{"compound": "low-density amorphous InGaZnO4 (5.53 g/cm³)", "system": "O atom (bonded to 3 In and 1 Zn; 2.66 Å from the defect) at an O vacancy (charge 0; the missing O was bonded to 3 In; nearest metals In at 1.8 Å, In at 2.3 Å, In at 2.3 Å, Ga at 3.6 Å and Zn at 3.6 Å)", "method": "r²SCAN", "remark": "such values missed their lab check; a learned potential made the glass", "oxygen-17 quadrupolar coupling C_Q [MHz]": 1.96, "asymmetry η_Q of the quadrupole coupling tensor": 0.52}